Calculations on Cu6CdCl8 in Fm-3m with DFT (PBE) yield a volume per atom of 19 Å³ per atom.

With GFN1-xTB (tight binding), we obtain for trigonal Al3P2As in #156 ((0001)-plane biaxial strain: +1.6%) a volume per atom of 22 Å³ per atom.

Calculations on orthorhombic NdOBr (neodymium oxybromide) in #67 with r2SCAN meta-GGA yield a max. atomic spin moment m_s of 2.686 μ_B.

Calculations on monoclinic GeSi5N8 in #6 ((010)-plane biaxial strain: -1.6%) with DFT-LDA yield a maximum first-shell N–neighbour separation r_max of 1.807 Å and a strain perpendicular to the (010) plane of 0.768 %.

With PET-OMat-S (machine-learned potential), we obtain for rhombohedral Os4GeSi3 in #146 a ΔH_f of -0.2 eV per atom.

Calculations on hexagonal MoVS4 in #187 with DFT-LDA yield a N(E) within ~0.2 eV of E_F of 0.513 states/eV per atom, a max. atomic spin moment m_s of 0.000 μ_B and a DOS spin polarization near E_F of -20.57 %.

With MACE-MPA-0 (machine-learned potential), we obtain for monoclinic ZrGeSi4N8 in #6 ((001) plane strained biaxially by -3.6%, remaining dimensions unchanged) an elastic strain energy of 43.05 meV atom⁻¹ and a mean in-plane stress σ_∥ (positive = tensile) of -17.21 GPa.

Calculations on tetragonal Rb2Ca2AsSb in #99 with DFT-LDA yield a C33 of 37.62 GPa, a C44 of 7.04 GPa, an isotropic Poisson ratio (VRH) of 0.286, a longitudinal sound speed in the polycrystalline material of 3.288 km s⁻¹, a transverse elastic wave velocity in the polycrystal of 1.802 km s⁻¹ and a Θ_D (elastic) of 182.2 K.

Calculations on GeSe in Ibam with vdW-DF-cx yield a total energy with respect to the NaCl-type structure of 118.2 meV atom⁻¹.

With DFT (PBE), we obtain for hexagonal Ti3Bi in #194 ((0001)-plane biaxial strain: +1%) a volume per atom of 19 Å³ per atom.

Calculations on GeCSe4 in C2/m with DFT (PBEsol) yield a wavenumber of the lowest-lying optical phonon at the Brillouin zone centre (negative if imaginary) of -104.6 1/cm.

With DFT (PBE), we obtain for orthorhombic Ta2AsP in #44 a volume per atom of 17 Å³ per atom.